compound  space group  method  compression modulus [GPa]
Mg2HfZr7Zn2  #107  r2SCAN  81